Calculated properties

With r²SCAN+rVV10, we obtain for GaSBr [#12] an average volume per atom of 25.8 Å³/atom.
Calculations on elpasolite Cs₂NaLuCl₆ with DFT (r2SCAN) yield an average volume per atom of 30.2 Å³/atom.
With vdW-DF3-opt2, we obtain for YPd₅Te [#123] an average volume per atom of 18.4 Å³/atom.
Calculations on ordered Ga₀.₂₅Al₀.₂₅In₀.₅As₀.₅P₀.₂₅Sb₀.₂₅ [#6] with DFT (PBEsol) yield an average volume per atom of 26.2 Å³/atom.
Calculations on Ba₂OsH₆ [#225] with hybrid DFT (HSE06) yield an average volume per atom of 14.4 Å³/atom.
Calculations on Ga₄NAs₃ [#38] with PBEsol+D3(BJ) yield an average volume per atom of 19.3 Å³/atom.
Calculations on Hf2WSb [P4/mmm] with TPSS yield an average volume per atom of 19.7 Å³/atom.
With r²SCAN-L, we obtain for AgCu3Al2 [P3m1] an average volume per atom of 14.0 Å³/atom.
Calculations on V₃Pd₂ [#139] with hybrid DFT (HSE06) yield an average volume per atom of 13.8 Å³/atom.
Calculations on MgLaPt [#129] with DFT (PBEsol) yield an average volume per atom of 22.9 Å³/atom.
With DFT (r2SCAN), we obtain for Sr2CaZn2P4 [C2/m] an average volume per atom of 22.0 Å³/atom.
With hybrid DFT (HSE06), we obtain for BaPdAs [#187] an average volume per atom of 26.2 Å³/atom.
With DFT (r2SCAN), we obtain for BaFeSO6 [P312] an average volume per atom of 12.5 Å³/atom.
Calculations on NbNi₂ [#71] with vdW-DF-cx yield an average volume per atom of 12.6 Å³/atom.
Calculations on Cs₂HgSiSe₄ [#121] with HISS yield an average volume per atom of 32.4 Å³/atom.
With BEEF-vdW, we obtain for SrAg₂SiSTe₃ [#8] an average volume per atom of 30.8 Å³/atom.